First-principles data

(100) beta-MoB surface [Cmcm], 7.8-Å-thick slab
functional: r2SCAN+SOC
average DOS within approximately ±0.2 eV of the Fermi level: 0.592 states/eV per atom

HgGeSb2 [I-42d], (110) surface, 4.5 Å film
functional: DFT (PBEsol)
CBM depth below vacuum: 4.41 eV